{"formula": "O3-NaScO2", "sg": "R-3m", "xc": "DFT (r2SCAN)", "ρ [g/cm^3]": 3.56, "cohesive energy [eV per atom]": 5.81}
{"formula": "tetragonal CsNi₅Ge₃", "sg": "P4/mmm, No. 123", "xc": "r2SCAN+rVV10", "ρ [g/cm^3]": 7.10, "energy relative to competing phases [meV atom⁻¹]": 92, "cohesive energy [eV per atom]": 4.36, "DOS(EF) [per eV per atom]": 0.43}
{"formula": "orthorhombic SrPa₂O₆", "sg": "Immm, No. 71", "xc": "DFT (r2SCAN)", "ρ [g/cm^3]": 8.78, "cohesive energy [eV per atom]": 7.34}
{"formula": "monoclinic Lu₆Hf₃N₁₀", "sg": "C2/m, No. 12", "xc": "DFT (r2SCAN)", "ρ [g/cm^3]": 11.40, "energy relative to competing phases [meV atom⁻¹]": 42, "cohesive energy [eV per atom]": 6.85}
{"formula": "RaSr2(O2)3", "sg": "C2/c", "xc": "DFT (r2SCAN)", "ρ [g/cm^3]": 5.87, "energy relative to competing phases [meV atom⁻¹]": 25, "cohesive energy [eV per atom]": 4.48}
{"formula": "triclinic Na₂Co₅O₁₀", "sg": "P1, No. 1", "xc": "r2SCAN+U+rVV10", "ρ [g/cm^3]": 4.43, "energy relative to competing phases [meV atom⁻¹]": 35}
{"formula": "hexagonal Mo₃B₂S₉", "sg": "P6̄2m, No. 189", "xc": "r2SCAN+rVV10", "ρ [g/cm^3]": 3.91, "energy relative to competing phases [meV atom⁻¹]": 31, "cohesive energy [eV per atom]": 4.94}
{"formula": "tetragonal BaLaPd₆", "sg": "P4/mmm, No. 123", "xc": "DFT (r2SCAN)", "ρ [g/cm^3]": 9.86, "energy relative to competing phases [meV atom⁻¹]": 110, "cohesive energy [eV per atom]": 4.38, "DOS(EF) [per eV per atom]": 0.28}
{"formula": "triclinic PdZn₁₅Sn₁₆As₈P₂₄", "sg": "P1, No. 1", "xc": "r2SCANh", "ρ [g/cm^3]": 4.83, "energy relative to competing phases [meV atom⁻¹]": 29}
{"formula": "cubic Ti₂O", "sg": "Fd3̄m, No. 227", "xc": "DFT (r2SCAN)", "ρ [g/cm^3]": 5.09, "energy relative to competing phases [meV atom⁻¹]": 157, "cohesive energy [eV per atom]": 5.90, "DOS(EF) [per eV per atom]": 0.42, "observed": "Ti2O (hexagonal, P-3m1): density = 5 g/cm³ (X-ray density)"}
{"formula": "monoclinic AgMo₃O₁₀", "sg": "P2/c, No. 13", "xc": "r2SCAN+U", "ρ [g/cm^3]": 4.80, "energy relative to competing phases [meV atom⁻¹]": 54}
{"formula": "orthorhombic CuNi₂Se₆", "sg": "Pnnm, No. 58", "xc": "DFT (r2SCAN)", "ρ [g/cm^3]": 6.41, "energy relative to competing phases [meV atom⁻¹]": 6, "cohesive energy [eV per atom]": 3.41, "DOS(EF) [per eV per atom]": 0.26}
{"formula": "cubic Zn₃Al₂Sn₃As₈", "sg": "I4̄3m, No. 217", "xc": "r2SCAN+rVV10", "ρ [g/cm^3]": 5.12, "energy relative to competing phases [meV atom⁻¹]": 39, "cohesive energy [eV per atom]": 3.26}
{"formula": "cubic Y₂RuAl", "sg": "Fm3̄m, No. 225", "xc": "DFT (r2SCAN)", "ρ [g/cm^3]": 5.90, "energy relative to competing phases [meV atom⁻¹]": 146, "cohesive energy [eV per atom]": 4.90, "DOS(EF) [per eV per atom]": 0.51}
{"formula": "trigonal Mg₂Ti₉N₁₀", "sg": "P3̄m1, No. 164", "xc": "DFT (r2SCAN)", "ρ [g/cm^3]": 4.87, "energy relative to competing phases [meV atom⁻¹]": 24, "cohesive energy [eV per atom]": 6.21, "DOS(EF) [per eV per atom]": 0.37}
{"formula": "monoclinic Zr₂CO", "sg": "C2/c, No. 15", "xc": "DFT (r2SCAN)", "ρ [g/cm^3]": 6.92, "energy relative to competing phases [meV atom⁻¹]": 45, "cohesive energy [eV per atom]": 7.40, "DOS(EF) [per eV per atom]": 0.30}
{"formula": "orthorhombic AgZnBeAlTe₄", "sg": "P222, No. 16", "xc": "r2SCAN+rVV10", "ρ [g/cm^3]": 5.41, "energy relative to competing phases [meV atom⁻¹]": 43, "cohesive energy [eV per atom]": 3.22}
{"formula": "La10Bi8O27", "sg": "P1", "xc": "DFT (r2SCAN)", "ρ [g/cm^3]": 7.09, "energy relative to competing phases [meV atom⁻¹]": 3, "cohesive energy [eV per atom]": 5.65}
{"formula": "HfNiPd2", "sg": "P63/mmc", "xc": "DFT (r2SCAN)", "ρ [g/cm^3]": 12.63, "energy relative to competing phases [meV atom⁻¹]": 47, "cohesive energy [eV per atom]": 5.51, "DOS(EF) [per eV per atom]": 0.27}
{"formula": "monoclinic BeAl₂SiO₆", "sg": "P2₁/c, No. 14", "xc": "DFT (r2SCAN)", "ρ [g/cm^3]": 3.64, "energy relative to competing phases [meV atom⁻¹]": 48, "cohesive energy [eV per atom]": 6.39}
{"formula": "TiGe2", "sg": "Cmcm", "xc": "DFT (r2SCAN)", "ρ [g/cm^3]": 6.65, "energy relative to competing phases [meV atom⁻¹]": 38, "cohesive energy [eV per atom]": 4.54, "DOS(EF) [per eV per atom]": 0.26, "observed": "TiGe2 (TiSi2 type, Fddd): density = 6.69 g/cm³ (X-ray)"}
{"formula": "orthorhombic Li₄CuGa₂SbS₈", "sg": "Pmn2₁, No. 31", "xc": "r2SCAN+rVV10", "ρ [g/cm^3]": 3.15, "energy relative to competing phases [meV atom⁻¹]": 17, "cohesive energy [eV per atom]": 3.72}
{"formula": "tetragonal Hf₂TiTe₂", "sg": "I4/mmm, No. 139", "xc": "r2SCAN+D4", "ρ [g/cm^3]": 8.94, "energy relative to competing phases [meV atom⁻¹]": 10, "DOS(EF) [per eV per atom]": 0.38}
{"formula": "rhombohedral MgZnO₂", "sg": "R3̄m, No. 166", "xc": "r2SCAN+rVV10", "ρ [g/cm^3]": 5.36, "energy relative to competing phases [meV atom⁻¹]": 38, "cohesive energy [eV per atom]": 4.61}
{"formula": "monoclinic TlGeCl₃", "sg": "P2₁/m, No. 11", "xc": "r2SCAN+rVV10", "ρ [g/cm^3]": 4.56, "energy relative to competing phases [meV atom⁻¹]": -30, "cohesive energy [eV per atom]": 3.17}
{"formula": "tetragonal TaW₄", "sg": "I4/m, No. 87", "xc": "DFT (r2SCAN)", "ρ [g/cm^3]": 18.74, "energy relative to competing phases [meV atom⁻¹]": 3, "cohesive energy [eV per atom]": 8.05, "DOS(EF) [per eV per atom]": 0.35}
{"formula": "HfTaAl2", "sg": "I4/mmm", "xc": "DFT (r2SCAN)", "ρ [g/cm^3]": 9.82, "cohesive energy [eV per atom]": 5.71, "DOS(EF) [per eV per atom]": 0.447}
{"formula": "trigonal In₂Ga₂V₂O₁₁", "sg": "P321, No. 150", "xc": "r2SCAN+rVV10", "ρ [g/cm^3]": 5.01, "energy relative to competing phases [meV atom⁻¹]": 114, "cohesive energy [eV per atom]": 5.24}
{"formula": "triclinic Co₁₂[BO(OH)₂](OH)₂₃", "sg": "P1, No. 1", "xc": "r2SCAN+U+rVV10", "ρ [g/cm^3]": 3.04, "energy relative to competing phases [meV atom⁻¹]": 44}
{"formula": "Ni3Pb2S2", "sg": "R-3m", "xc": "DFT (r2SCAN)", "ρ [g/cm^3]": 8.69, "energy relative to competing phases [meV atom⁻¹]": 7, "DOS(EF) [per eV per atom]": 0.46, "observed": "density = 8.86 g/cm³ (shandite, calculated from lattice constants, X-ray)"}
{"formula": "hexagonal SrCuSb", "sg": "P6₃/mmc, No. 194", "xc": "DFT (r2SCAN)", "ρ [g/cm^3]": 5.79, "energy relative to competing phases [meV atom⁻¹]": -55, "cohesive energy [eV per atom]": 3.58}
{"formula": "hexagonal Na₃Sc₈Zr₃S₁₆", "sg": "P6₃/mmc, No. 194", "xc": "DFT (r2SCAN)", "ρ [g/cm^3]": 3.36, "energy relative to competing phases [meV atom⁻¹]": 70, "cohesive energy [eV per atom]": 5.32, "DOS(EF) [per eV per atom]": 0.31}